Simulation summary

[revM06] GaAlB2P4 (space group Amm2), -3% biaxial strain in the (001) plane, other dimensions held: calculated E_g = 2.3 eV
[DFT (PBEsol)] Co3Al2Ge2 (space group Immm), on the lattice of Co3Ga2Ge2: wavenumber of the lowest-lying optical phonon at the Brillouin zone centre (negative if imaginary) = 106.1 cm-1
[DFT (PBEsol)] inverse Heusler Ti₂CoGa: enthalpy of formation = -0.3 eV/atom
[DFT (PBEsol)] BaCaAg₂Te₂F₂ (space group P4mm, #99), under 1 GPa pressure: volume per atom = 22 Å^3/atom